{"compound": "bare (111)-oriented aluminum surface", "system": "C atom (in C12H10Co2O6; bonded to 2 C and 2 Co) of reacted dicobalt hexacarbonyl tert-butylacetylene (rearranged), surface concentration Γ = 0.91 nm⁻²", "method": "r2SCAN+rVV10", "remark": "other products may be lower", "C-C bond length (min) [Å]": 1.32, "longest C–C bond length [Å]": 1.50, "C–Co bond length [Å]": 1.99, "z − z(top heavy atom of the adsorbate-free surface) [Å]": 4.9}
{"compound": "HfO2 (amorphous, 6.7 surface OH per nm²)", "system": "C atom (in a molecule with no bond to the surface; bonded to 2 C; one of 2 alike) of intact adsorbed 3-hexyne, surface concentration Γ = 0.84 nm⁻²", "method": "r2SCAN+rVV10", "remark": "one small patch, and a learned potential made the glass", "C-C bond length (min) [Å]": 1.21, "longest C–C bond length [Å]": 1.45, "z − z(top heavy atom of the adsorbate-free surface) [Å]": -0.8}